Compound & System & Method & Remark & Bader charge of the reacting N atom at the transition state [e] & Bader charge of the reacting F atom at the transition state [e] & Bader charge of the reacting H atom at the transition state [e] \\
\hline
AlN(10-10) with each surface Al terminated by one F and each surface N by one H & etch step *Al + *NH2 + HF(g) → *Al-F + NH3(g) (HF turning NH2 into NH3; once the site has reacted with 1 HF), 0.93 nm² cell & r²SCAN+rVV10 & the saddle covers only a later part of the step; charges from the smooth valence density & -1.57 & -0.80 & 0.67 \\